Simulation summary

Task: estimate the LAK on r2SCAN geometries result for an O atom (bonded to 1 In and 2 Ga; 2.97 Å from the defect) at an O vacancy holding one H (charge +1; as H on metal; the missing O was bonded to 1 In and 2 Ga; nearest metals Ga at 1.7 Å, In at 2.2 Å, Ga at 2.5 Å, Zn at 3.0 Å and Ga at 3.5 Å) in low-density amorphous structure of InGaZnO4 at 5.53 grams per cubic centimetre (remark: such values missed their lab check; a learned potential made the glass).
Answer: quadrupole coupling C_Q of ¹⁷O 3.54 MHz